{"formula": "VRuAs", "sg": "Pnma", "xc": "PBEsol", "magnetic moment [μB/atom]": 0.00}
{"formula": "Ca2La3Ge5", "sg": "P-1", "xc": "r²SCAN", "D_calc [g/cm3]": 5.37, "cohesive energy per atom [eV per atom]": 4.38, "N(E_F) [per eV per atom]": 0.373}
{"formula": "SrScO₂", "sg": "P2₁/m", "xc": "r2SCAN+rVV10", "magnetic moment [μB/atom]": 0.00}
{"formula": "CsCuZnF₆", "sg": "Cm", "xc": "r2SCAN+U", "ΔE_f [eV per atom]": -2.34}
{"formula": "SrHfS₄", "sg": "P4₂/mmc", "case": "(001) surface plane", "xc": "r2SCAN+rVV10", "remark": "perhaps lowered by a distortion", "E_surf [J/m2]": 0.34}
{"formula": "Be₄SiN₄", "sg": "Pmm2", "xc": "HSE06", "computed band gap [eV]": 4.34}
{"formula": "MgVO₂", "sg": "I4₁/amd", "xc": "r2SCAN+U", "highest magnetic moment on any atom [Bohr magnetons]": 2.19, "magnetisation μ_0M [T]": 0.00, "min(E_non-FM) − E_FM [meV per magnetic atom]": -228}
{"formula": "NaMoO₂", "sg": "R3̄m", "xc": "r²SCAN", "computed band gap [eV]": 0.00}
{"formula": "MgNb₂Si", "sg": "P4₂/n", "xc": "r²SCAN", "mean atomic volume [Å3/atom]": 17.5}
{"formula": "CuInAsO5", "sg": "P42/m", "xc": "r2SCAN+rVV10", "magnetic moment [μB/atom]": 0.00}
{"formula": "Mg2Ga2O5", "sg": "Pmma", "xc": "r²SCAN", "ΔE_f [eV per atom]": -2.49}
{"formula": "BaTi₃Ga₅", "sg": "Pmm2", "xc": "r²SCAN", "highest magnetic moment on any atom [Bohr magnetons]": 1.05, "magnetisation μ_0M [T]": 0.00, "absolute value of the spin polarization at E_F [%]": 0.00, "min(E_non-FM) − E_FM [meV per magnetic atom]": -31}
{"formula": "SrAu₅Al₂As", "sg": "P2₁/m", "xc": "r²SCAN", "mean atomic volume [Å3/atom]": 20.1}
{"formula": "Cu2MnV3S8", "sg": "R-3m", "xc": "r2SCAN+rVV10", "ΔE_f [eV per atom]": -0.98}
{"formula": "Hf₃N₄ (hafnium(IV) nitride)", "sg": "Pnma", "xc": "r²SCAN", "D_calc [g/cm3]": 11.83, "cohesive energy per atom [eV per atom]": 7.31, "experiment": "Hf3N4 (cubic (c-Hf3N4), I-43d): density 13.06 g/cm³"}
{"formula": "V₄Pd₃Cu", "sg": "C222", "xc": "r²SCAN", "shear modulus [GPa]": 75, "E [GPa]": 198}